Computed values

## amorphous Y2O3-SiO2-Al2O3 (32.8 mol% Y2O3 and 16.4 mol% Al2O3, balance SiO2)
HSE06 results
remark: a learned potential made the glass
calculated bandgap with tail states: 5.519 eV

## amorphous Si75Al10La8Mg7 oxide
HSE06 results
remark: a learned potential made the glass
calculated bandgap with tail states: 5.861 eV